Calculated properties

P_Cu defect 1.0 Å beneath the Al-terminated (001) surface of θ-CuAl2, phosphorus relaxes away from the ideal site / rev-vdW-DF2 (remark: this method missed its lab check on pure metals) / energy change on replacing one copper atom with phosphorus drawn from gaseous PH3 less 3/2 H2, the removed atom going to solid copper -0.56 eV / ΔE_seg (this site minus the equivalent site at 3.5 Å depth) -1.34 eV
porous OSG low-k dielectric (SiCOH) with Si:CH3 = 3:2 (represented by Si27C18O45H54), reaction Si-CH3 + HF → Si-F + CH4 of one molecule with one Si-CH3 bond, a single typical 1.83 Å bond between the attacked Si (bound to 3 O, 1 C) and the leaving C (bound to 3 H, 1 Si, angles to the bond 110°, 110°, 112°) / transition-state theory on r2SCAN+rVV10 (remark: not checked against measurements; the glass is a bond-switching model; no tunnelling or back reaction) / log₁₀(k0/s⁻¹) at 900 °C, with the zero-point term absorbed into the prefactor k0 12.4
P21/c ZrO2 with 3.12% of the cations replaced by Ba, charge-balanced by O vacancies at 1.56% site concentration, -3% biaxial strain relative to the polar phase's (001) plane, lowest-energy orientation for this phase, one Zr31BaO63 SQS cell / DFT-LDA (remark: not checked against measurements) / min(apc, bpc, cpc) 4.867 Å / intermediate pseudocubic lattice constant 5.075 Å / largest pseudocubic lattice parameter 5.367 Å
N substituting for O, with H added, near the a-HfO2/a-InGaZn4O7 interface, d_int = 2.7 Å (in a-InGaZn4O7, from interface #1) / HISS (remark: one site in one model; shallow levels aren't counted; the passivant doesn't stay bonded at the defect; includes a wider rearrangement of the stack) / stable charge state at the VBM of amorphous InGaZn4O7 4 e / stable charge q with the Fermi energy at the amorphous InGaZn4O7 conduction-band edge 0.00 e
amorphous InGaZnO4 with a low mass density of 4.75 g cm⁻³, O atom (neighbours Ga at 1.84 Å (which has 4 O), Zn at 1.88 Å (3 O), Ga at 1.98 Å (3 O); 3.1 Å from the defect) at an O vacancy (charge 0; the missing O was bonded to 1 Ga and 2 Zn; nearest metals Ga at 1.5 Å, Zn at 1.7 Å, Zn at 2.8 Å, In at 3.1 Å and Ga at 3.6 Å) / LAK ΔSCF on r2SCAN geometries (remark: not checked against measurements; a learned potential made the glass) / O 1s core-level shift (CLS) from the mean O binding energy in the pristine film 0.64 eV
breaking of the Ge-O bond in a cluster model of GeO2, GeCl2(OH)-OGeH3, on reaction with OH⁻ in the aqueous phase, with 3 extra explicit water molecules and 1 M etchant, via an associative route / ωB97M-V/SMD//B3LYP-D4 (remark: this method missed its lab check) / Gibbs free energy of the reactant complex relative to the separated reactants at 25 °C -22.9 kJ mol⁻¹ / Gibbs free energy of the first transition state (Ge-O bond formation and 2 H transfers) relative to the separated reactants at 25 °C 15.0 kJ mol⁻¹ / ΔG(INT1, adduct) at 25 °C relative to separated reactants -64.2 kJ mol⁻¹ / Gibbs energy at 25 °C of the second transition state, where the germanium–oxygen bond forms, referenced to infinitely separated reactants -30.8 kJ mol⁻¹ / G(INT2, adduct) − G(separated reactants) at 25 °C -37.0 kJ mol⁻¹ / free energy of the third transition state (3 hydrogen transfers) relative to the isolated reactants at 25 °C -6.7 kJ mol⁻¹
Si0.5Ge0.5(100)-(2×1) with one H per dimer atom, after F substitution of 0.8 H per nm², reaction H(surface) + 1/2 F2(g) → F(surface) + 1/2 H2(g), lateral cell area of 1.23 nm² / rev-vdW-DF2//r2SCAN+rVV10 (remark: r2SCAN+rVV10 missed its lab check on metals; one random arrangement of the alloy) / mean reaction energy between zero coverage and this coverage -3.70 eV
diamond cubic Si in Fd-3m, interstitial N, charge 0, Cs symmetry / RPBE at r2SCAN's lattice / average N–Si bond length (3 bonds of the defect N, 64-site supercell, single k-point) 1.765 Å